Simulation summary

Formula; Symmetry; Case; Theory; Remark; Result
Cd2ZnSSe2; Cmc21, no. 36; +1.2% uniaxial strain along [100]; PET-OMat-S (machine-learned potential); -; volume per atom 26.4 Å3/atom
2H-LiTaSe2; -; -; r²SCAN; without LO-TO splitting; highest phonon wavenumber at q = 0 (without LO–TO splitting) 407 cm^-1
Hf3Co2Ni2Si5; Pmm2, no. 25; at 12 GPa; HSE; -; electronic density of states near the Fermi level (within about 0.4 eV) 0.355 states/eV per atom
Ti3Co4Pt; R-3m, no. 166; -; AM05; -; ΔEf -0.48 eV per atom